r2SCAN+rVV10 gives Ti2PTe2 [R-3m, #166] a colour CIELAB (L*) of 73, a colour CIELAB (a*) of 2, a colour CIELAB (b*) of -3 and a colour CIELAB (C*) of 4.

r2SCAN predicts that Ba3Pb2(BO3)3Cl [C2221] has an electrons per atom (filled shells, B 2p) of 1.1, a band centre from the valence band top (filled shells, B 2p) of -4.44 eV, an electrons per atom (filled shells, O 2p) of 5.1, a band centre from the valence band top (filled shells, O 2p) of -2.89 eV, an electrons per atom (filled shells, Cl 3p) of 5.6 and a band centre from the valence band top (filled shells, Cl 3p) of -2.45 eV.

r2SCAN+rVV10 gives Rb3CdBr5 [I4/mcm, #140] an electron mass (in the ab plane) of 0.49 m_e and an electron mass (along c) of 0.44 m_e.

r2SCAN+U shifted to the HSE06 gap predicts that KMnF6 [P-1, #2] has a computed onset above band gap of 0.06 eV, an onset of direct absorption at 10 per μm of 2.02 eV, a direct absorption at 589 nm of 15 per μm and an efficiency of an ideal solar cell 0.5 μm thick by direct absorption of 22.9 %.

r2SCAN predicts that Nb2C [P-3m1, #164] has a mean Bader charge (Nb) of 0.93 e and a mean Bader charge (C) of -1.87 e.

r2SCAN gives Zr2NbSn [P4/mmm, #123] an energy of formation of -0.3 eV/atom.

r2SCAN predicts that WMo2NiB3 [Cmcm] has an electrons per atom (filled shells, W 5d) of 4.8, a band centre from the Fermi level (filled shells, W 5d) of -4.10 eV, an electrons per atom (filled shells, Mo 4d) of 5.2, a band centre from the Fermi level (filled shells, Mo 4d) of -3.67 eV, an electrons per atom (filled shells, Ni 3d) of 8.7 and a band centre from the Fermi level (filled shells, Ni 3d) of -2.97 eV.

r2SCAN gives ZrCoAu [Cmcm, #63] a nearest neighbours (Co–Co) of 2.28 Å, a nearest neighbours (Co–Au) of 2.66 Å and a nearest neighbours (Zr–Co) of 2.70 Å.